First-principles data

When Sc2Co2Al [Immm, #71] is calculated with DFT-r2SCAN, the ΔE_f is -0.37 eV atom⁻¹.